Simulation summary

| crystal | space group | system | method | mean shift of ¹⁹F [ppm] |
|---|---|---|---|---|
| BaPdF4 | #127 | element: F | an NMR calculation (GIPAW in PBEsol, calibrated on measured shifts) | -373 |